Computed values

According to r²SCANh, Ga2Al4Sb3As3 (space group P3m1) has a calculated Eg of 1.18 eV.
According to GW (G₀W₀@r²SCAN), Cd2ZnSe2Te (space group No. 119) has a calculated minimum direct energy gap of 1.654 eV.
According to r²SCAN, Na2AlGaTe4 (space group No. 7) has an atomic volume of 33.8 Å^3/atom.
According to GGA-PBEsol, Rb3KCu2P2 (space group Pm) (remark: doubtful) has a harmonic average of the effective mass of holes over crystal directions of 1.809 m0.